| crystal | symmetry | theory | ΔE<sub>f</sub> [eV/atom] |
|---|---|---|---|
| Cs<sub>2</sub>NaNiF<sub>6</sub> | C2/m | r2SCAN+U | -2.65 |